Computed values

| formula | symmetry | theory | result |
|---|---|---|---|
| Sr₂Au₃Zn₅ | P-4m2 | r2SCAN | ε2 at 3 eV excluding the intraband (Drude) term 6.1; ε2 at 5 eV excluding the intraband (Drude) term 5.7 |
| BaEuPBr | R3m | r2SCAN+rVV10 | ε2 at 3 eV excluding the intraband (Drude) term 3.5; ε2 at 5 eV excluding the intraband (Drude) term 4.7 |
| Cr₂CoRh | I4/mmm | r2SCAN | ε2 at 0.5 eV excluding the intraband (Drude) term 64; ε2 at 0.75 eV excluding the intraband (Drude) term 67; ε2 at 1 eV excluding the intraband (Drude) term 53; ε2 at 1.25 eV excluding the intraband (Drude) term 44; ε2 at 1.5 eV excluding the intraband (Drude) term 30; ε2 at 2 eV excluding the intraband (Drude) term 28 |
| Ca₃Rh₂Zn₄ | C2/m | r2SCAN | ε2 at 3 eV excluding the intraband (Drude) term 7.9; ε2 at 5 eV excluding the intraband (Drude) term 3.5 |
| Y2Pd3Au2 | C2/m | r2SCAN | ε2 at 0.5 eV excluding the intraband (Drude) term 44; ε2 at 0.75 eV excluding the intraband (Drude) term 38; ε2 at 1 eV excluding the intraband (Drude) term 28; ε2 at 1.25 eV excluding the intraband (Drude) term 23; ε2 at 1.5 eV excluding the intraband (Drude) term 19; ε2 at 2 eV excluding the intraband (Drude) term 14 |
| YMgPd | P-62m | r2SCAN | ε2 at 3 eV excluding the intraband (Drude) term 8.2; ε2 at 5 eV excluding the intraband (Drude) term 4.9 |
| ZrCu₂Zn₁₀ | Fmmm | r2SCAN | ε2 at 0.5 eV excluding the intraband (Drude) term 72; ε2 at 0.75 eV excluding the intraband (Drude) term 59; ε2 at 1 eV excluding the intraband (Drude) term 44; ε2 at 1.25 eV excluding the intraband (Drude) term 32; ε2 at 1.5 eV excluding the intraband (Drude) term 24; ε2 at 2 eV excluding the intraband (Drude) term 17 |
| LaAl₁₂ | I4/mmm | r2SCAN | ε2 at 3 eV excluding the intraband (Drude) term 11; ε2 at 5 eV excluding the intraband (Drude) term 3.2 |
| ScZrIrPd | F-43m | r2SCAN | ε2 at 0.5 eV excluding the intraband (Drude) term 45; ε2 at 0.75 eV excluding the intraband (Drude) term 49; ε2 at 1 eV excluding the intraband (Drude) term 40; ε2 at 1.25 eV excluding the intraband (Drude) term 22; ε2 at 1.5 eV excluding the intraband (Drude) term 18; ε2 at 2 eV excluding the intraband (Drude) term 11 |
| LaRuAsF | P4/nmm | r2SCAN | ε2 at 3 eV excluding the intraband (Drude) term 6.7; ε2 at 5 eV excluding the intraband (Drude) term 8.6 |
| V₃Sn | Cmcm | r2SCAN | ε2 at 0.5 eV excluding the intraband (Drude) term 47; ε2 at 0.75 eV excluding the intraband (Drude) term 44; ε2 at 1 eV excluding the intraband (Drude) term 36; ε2 at 1.25 eV excluding the intraband (Drude) term 35; ε2 at 1.5 eV excluding the intraband (Drude) term 30; ε2 at 2 eV excluding the intraband (Drude) term 22 |
| Zn₆InGa₁₂ | R-3m | r2SCAN | ε2 at 0.5 eV excluding the intraband (Drude) term 273; ε2 at 0.75 eV excluding the intraband (Drude) term 145; ε2 at 1 eV excluding the intraband (Drude) term 97; ε2 at 1.25 eV excluding the intraband (Drude) term 65; ε2 at 1.5 eV excluding the intraband (Drude) term 43; ε2 at 2 eV excluding the intraband (Drude) term 21 |
| Ag₂CuSnSe₃S | Cm | r2SCAN+rVV10 | ε2 at 3 eV excluding the intraband (Drude) term 2.5; ε2 at 5 eV excluding the intraband (Drude) term 7.4 |
| CaLaGe₂ | Amm2 | r2SCAN | ε2 at 3 eV excluding the intraband (Drude) term 18; ε2 at 5 eV excluding the intraband (Drude) term 7.5 |
| CrRhZnGa | F-43m | r2SCAN | ε2 at 3 eV excluding the intraband (Drude) term 11; ε2 at 5 eV excluding the intraband (Drude) term 8.1 |
| Y₅Bi | Cmmm | r2SCAN | ε2 at 0.5 eV excluding the intraband (Drude) term 49; ε2 at 0.75 eV excluding the intraband (Drude) term 43; ε2 at 1 eV excluding the intraband (Drude) term 36; ε2 at 1.25 eV excluding the intraband (Drude) term 27; ε2 at 1.5 eV excluding the intraband (Drude) term 23; ε2 at 2 eV excluding the intraband (Drude) term 14 |
| Ca₂MgIr₂Al | Ibam | r2SCAN | ε2 at 0.5 eV excluding the intraband (Drude) term 54; ε2 at 0.75 eV excluding the intraband (Drude) term 41; ε2 at 1 eV excluding the intraband (Drude) term 35; ε2 at 1.25 eV excluding the intraband (Drude) term 26; ε2 at 1.5 eV excluding the intraband (Drude) term 23; ε2 at 2 eV excluding the intraband (Drude) term 18 |
| Hf₂FeZn | P4/mmm | r2SCAN | ε2 at 0.5 eV excluding the intraband (Drude) term 33; ε2 at 0.75 eV excluding the intraband (Drude) term 30; ε2 at 1 eV excluding the intraband (Drude) term 24; ε2 at 1.25 eV excluding the intraband (Drude) term 20; ε2 at 1.5 eV excluding the intraband (Drude) term 20; ε2 at 2 eV excluding the intraband (Drude) term 19 |
| Pt₂Cu₃Au | P4/mmm | r2SCAN | ε2 at 3 eV excluding the intraband (Drude) term 11; ε2 at 5 eV excluding the intraband (Drude) term 5.2 |
| Ba₂Au₇Al₁₂ | P-6 | r2SCAN | ε2 at 0.5 eV excluding the intraband (Drude) term 94; ε2 at 0.75 eV excluding the intraband (Drude) term 75; ε2 at 1 eV excluding the intraband (Drude) term 64; ε2 at 1.25 eV excluding the intraband (Drude) term 35; ε2 at 1.5 eV excluding the intraband (Drude) term 25; ε2 at 2 eV excluding the intraband (Drude) term 23 |
| Mg₄InSn₃ | Pmmm | r2SCAN | ε2 at 0.5 eV excluding the intraband (Drude) term 61; ε2 at 0.75 eV excluding the intraband (Drude) term 41; ε2 at 1 eV excluding the intraband (Drude) term 19; ε2 at 1.25 eV excluding the intraband (Drude) term 9.2; ε2 at 1.5 eV excluding the intraband (Drude) term 6.7; ε2 at 2 eV excluding the intraband (Drude) term 20 |
| ScSi₂ | Cmcm | r2SCAN | ε2 at 0.5 eV excluding the intraband (Drude) term 51; ε2 at 0.75 eV excluding the intraband (Drude) term 34; ε2 at 1 eV excluding the intraband (Drude) term 29; ε2 at 1.25 eV excluding the intraband (Drude) term 18; ε2 at 1.5 eV excluding the intraband (Drude) term 18; ε2 at 2 eV excluding the intraband (Drude) term 20 |
| ZrGeSi | Cmcm | r2SCAN | ε2 at 0.5 eV excluding the intraband (Drude) term 58; ε2 at 0.75 eV excluding the intraband (Drude) term 42; ε2 at 1 eV excluding the intraband (Drude) term 33; ε2 at 1.25 eV excluding the intraband (Drude) term 29; ε2 at 1.5 eV excluding the intraband (Drude) term 27; ε2 at 2 eV excluding the intraband (Drude) term 30 |
| CeRuSn | C2/m | r2SCAN | ε2 at 3 eV excluding the intraband (Drude) term 15; ε2 at 5 eV excluding the intraband (Drude) term 11 |
| Au₇In₂SnSb₂ | C2/m | r2SCAN | ε2 at 0.5 eV excluding the intraband (Drude) term 101; ε2 at 0.75 eV excluding the intraband (Drude) term 68; ε2 at 1 eV excluding the intraband (Drude) term 47; ε2 at 1.25 eV excluding the intraband (Drude) term 37; ε2 at 1.5 eV excluding the intraband (Drude) term 33; ε2 at 2 eV excluding the intraband (Drude) term 21 |
| MgTaRuRh | F-43m | r2SCAN | ε2 at 0.5 eV excluding the intraband (Drude) term 56; ε2 at 0.75 eV excluding the intraband (Drude) term 47; ε2 at 1 eV excluding the intraband (Drude) term 39; ε2 at 1.25 eV excluding the intraband (Drude) term 34; ε2 at 1.5 eV excluding the intraband (Drude) term 31; ε2 at 2 eV excluding the intraband (Drude) term 20 |
| Cu₃SnS₄ | P-43m | r2SCAN | ε2 at 0.5 eV excluding the intraband (Drude) term 19; ε2 at 0.75 eV excluding the intraband (Drude) term 4.1; ε2 at 1 eV excluding the intraband (Drude) term 1.9; ε2 at 1.25 eV excluding the intraband (Drude) term 1.1; ε2 at 1.5 eV excluding the intraband (Drude) term 1.2; ε2 at 2 eV excluding the intraband (Drude) term 2.5 |
| Mg₁₂In₃Sn | P4/mmm | r2SCAN | ε2 at 0.5 eV excluding the intraband (Drude) term 58; ε2 at 0.75 eV excluding the intraband (Drude) term 23; ε2 at 1 eV excluding the intraband (Drude) term 42; ε2 at 1.25 eV excluding the intraband (Drude) term 53; ε2 at 1.5 eV excluding the intraband (Drude) term 36; ε2 at 2 eV excluding the intraband (Drude) term 21 |
| KPtGe₂ | Cmcm | r2SCAN | ε2 at 3 eV excluding the intraband (Drude) term 5.8; ε2 at 5 eV excluding the intraband (Drude) term 5.5 |
| VNi₁₂Sn₃ | P4/mmm | r2SCAN | ε2 at 0.5 eV excluding the intraband (Drude) term 57; ε2 at 0.75 eV excluding the intraband (Drude) term 75; ε2 at 1 eV excluding the intraband (Drude) term 72; ε2 at 1.25 eV excluding the intraband (Drude) term 65; ε2 at 1.5 eV excluding the intraband (Drude) term 48; ε2 at 2 eV excluding the intraband (Drude) term 25 |
| Mg₂Pt₃Si₂ | R3m | r2SCAN | ε2 at 0.5 eV excluding the intraband (Drude) term 61; ε2 at 0.75 eV excluding the intraband (Drude) term 44; ε2 at 1 eV excluding the intraband (Drude) term 26; ε2 at 1.25 eV excluding the intraband (Drude) term 19; ε2 at 1.5 eV excluding the intraband (Drude) term 17; ε2 at 2 eV excluding the intraband (Drude) term 14 |
| RuSbP | P2₁/c | r2SCAN | ε2 at 3 eV excluding the intraband (Drude) term 17; ε2 at 5 eV excluding the intraband (Drude) term 15 |